Computed values

Formula	Space group	Case	Method	Remark	Total spin moment m_s of the cell [μ_B]	max. atomic spin moment m_s [μ_B]
H4NI	No. 129	neutral hydrogen vacancy, periodic cell with 48 atoms	r²SCAN	-	1	0.366
ordered SnS0.75Se1.25	No. 156	arsenic atom occupying a selenium lattice site (site 2 of 5), on 1 of 15 sublattice sites	TASK	doubtful: the moment doesn't fit the electron count, so bands are partly filled on this k-mesh	0.750	0.163